First-principles data

vdW-DF2 gives Heusler YAu2In a N(E) within ~0.2 eV of E_F of 0.519 states/eV per atom. HSE06 predicts that InCuSb (F-43m) (remark: doubtful) has a N(E) within ~0.2 eV of E_F of 0.400 states/eV per atom and an avg. Fermi velocity v_F of 10.03 10⁵ m/s. vdW-DF-C09 gives BaIr2Co (R3m) a N(E) within ~0.2 eV of E_F of 0.942 states/eV per atom, an avg. Fermi velocity v_F of 2.615 10⁵ m/s, a spin polarization ratio near the Fermi energy of -12.73 % and a largest single-site spin moment (m_max) of 1.464 μB. PBEsol predicts that Zr2TaNbGe2 (Immm) (biaxial ε_∥ = +3%, (001) plane) has a N(E) within ~0.2 eV of E_F of 0.521 states/eV per atom, an elastic strain energy of 31.79 meV per atom and an average in-plane normal stress (+ tensile, − compressive) of 8.664 GPa. r²SCAN predicts that W3RhAl4 (Cmmm) has a N(E) within ~0.2 eV of E_F of 0.435 states/eV per atom. SOGGA gives LuRuIrGa2 (I-4m2) a N(E) within ~0.2 eV of E_F of 0.511 states/eV per atom. HSE06 gives Ti5Pd3 (P4/mmm) a N(E) within ~0.2 eV of E_F of 0.532 states/eV per atom. SOGGA gives MoRuRhPt (Pmmm) a N(E) within ~0.2 eV of E_F of 0.927 states/eV per atom and an avg. Fermi velocity v_F of 4.034 10⁵ m/s. MS0 gives NbVFe (Imma) (biaxial ε_∥ = +2.4%, (010) plane) a N(E) within ~0.2 eV of E_F of 0.883 states/eV per atom, a spin polarization ratio near the Fermi energy of 5.62 % and a largest single-site spin moment (m_max) of 1.097 μB. PBEsol gives TaCu2Al (P4/mmm) (with the lattice vectors of TaRh2Al) a N(E) within ~0.2 eV of E_F of 0.511 states/eV per atom. r2SCAN+rVV10 gives SrCu2SiAs (I4mm) (on the lattice of SrPd2SiAs) a N(E) within ~0.2 eV of E_F of 0.249 states/eV per atom. PBEsol predicts that Ca3AuN (Pm-3m) (-2.4% uniaxial deformation along [001]) has a N(E) within ~0.2 eV of E_F of 0.500 states/eV per atom, an elastic strain energy of 4.623 meV per atom and a σ (uniaxial, tension positive) of -2.907 GPa. PBEsol predicts that MoPd4 (I4/m) (biaxial ε_∥ = +1%, (001) plane) has a N(E) within ~0.2 eV of E_F of 0.807 states/eV per atom, an elastic strain energy of 2.323 meV per atom and an average in-plane normal stress (+ tensile, − compressive) of 2.500 GPa. MGGAC gives OsB (Immm) a N(E) within ~0.2 eV of E_F of 0.212 states/eV per atom and an avg. Fermi velocity v_F of 8.226 10⁵ m/s. LDA gives Ba3Zn2 (P-3m1) a N(E) within ~0.2 eV of E_F of 1.206 states/eV per atom. LDA predicts that BaAgC2 (P4/mmm) has a N(E) within ~0.2 eV of E_F of 0.921 states/eV per atom. HSE06 gives CaMgSi2Al (I-4m2) a N(E) within ~0.2 eV of E_F of 0.317 states/eV per atom. r2SCAN+D3(BJ) gives D022 VPt3 (I4/mmm) (+1.5% [110] uniaxial strain, lateral dimensions fixed) a N(E) within ~0.2 eV of E_F of 0.766 states/eV per atom, an avg. Fermi velocity v_F of 3.930 10⁵ m/s, a spin polarization ratio near the Fermi energy of 43.58 %, a largest single-site spin moment (m_max) of 1.329 μB, an elastic strain energy of 4.792 meV per atom and a σ (uniaxial, tension positive) of 6.719 GPa. In experiments on unstrained VPt3 (phase not stated), the ordered moment is 1 μB (for V, 1.7 K, atomically ordered). HSE06 predicts that RuNi (P4/nmm) has a N(E) within ~0.2 eV of E_F of 0.977 states/eV per atom and an avg. Fermi velocity v_F of 4.903 10⁵ m/s. MS0 predicts that Sr2IrZnC (P4/mmm) (with the lattice vectors of Sr2IrAuC) has a N(E) within ~0.2 eV of E_F of 0.466 states/eV per atom. HSE06 gives In2AuAg (Fm-3m) a N(E) within ~0.2 eV of E_F of 0.348 states/eV per atom. vdW-DF-C09 predicts that VIr2Zn (P4/mmm) has a N(E) within ~0.2 eV of E_F of 0.754 states/eV per atom and an avg. Fermi velocity v_F of 4.973 10⁵ m/s. LDA gives AgNbSe3 (Cmcm) a N(E) within ~0.2 eV of E_F of 0.123 states/eV per atom. HSE06 predicts that Cu3BiSe4 (P-43m) has a N(E) within ~0.2 eV of E_F of 0.298 states/eV per atom.